HISS run on substitutional chlorine impurity (Cl_O) in amorphous In-Ga-Zn-O of composition In:Ga:Zn = 1:1:4, at an O site originally bonded to Ga at 1.84 Å, Zn at 1.99 Å, In at 2.18 Å, Zn at 2.25 Å (remark: a learned potential made the glass; not checked against measurements; one site in one model) finished: energy change on filling the oxygen vacancy from ½Cl₂ (charge 0 before and +1 after, Fermi level at the conduction band edge, negative if favourable) = -1.88 eV, energy change on filling the oxygen vacancy from ½Cl₂ (charge +2 before and +1 after, Fermi level at the conduction band edge, negative if favourable) = -2.83 eV
HSE06 (relaxed in HSE06) run on substitutional fluorine impurity (F_O) in amorphous In-Ga-Zn-O of composition In:Ga:Zn = 2:1:2, at an O site originally bonded to Ga at 1.80 Å, Zn at 1.96 Å, In at 2.10 Å (remark: a learned potential made the glass; not checked against measurements; one site in one model) finished: energy change on filling the oxygen vacancy from ½F₂ (charge 0 before and +1 after, Fermi level at the conduction band edge, negative if favourable) = -3.78 eV, energy change on filling the oxygen vacancy from ½F₂ (charge +2 before and +1 after, Fermi level at the conduction band edge, negative if favourable) = -4.33 eV
DD-PBE0 run on O-site N dopant in a-InGaZnO₄, at an O site originally bonded to Zn at 1.91 Å, In at 2.16 Å, In at 2.16 Å, In at 2.29 Å (remark: a learned potential made the glass; not checked against measurements, and a related check on crystals missed; one site in one model) finished: energy change on filling the oxygen vacancy from ½N₂ (charge 0 before and -1 after, Fermi level at the conduction band edge, negative if favourable) = -0.15 eV, energy change on filling the oxygen vacancy from ½N₂ (charge +2 before and -1 after, Fermi level at the conduction band edge, negative if favourable) = -1.87 eV
DD-PBE0 run on F on O's site in amorphous In-Zn oxide (In:Zn = 1:2), at an O site originally bonded to Zn at 1.95 Å, In at 2.15 Å, In at 2.23 Å, Zn at 2.46 Å, In at 2.48 Å (remark: a learned potential made the glass; not checked against measurements; one site in one model) finished: energy change on filling the oxygen vacancy from ½F₂ (charge 0 before and +1 after, Fermi level at the conduction band edge, negative if favourable) = -4.62 eV, energy change on filling the oxygen vacancy from ½F₂ (charge +2 before and +1 after, Fermi level at the conduction band edge, negative if favourable) = -3.50 eV